Computed values

We ran r²SCAN on La<sub>2</sub>SnS<sub>5</sub> in No. 55 and found that its density ρ is 5.07 g/cm³, its signed distance to the hull of all other phases (positive above) is -13 meV/atom and its crystal binding energy relative to isolated atoms is 5.01 eV per atom.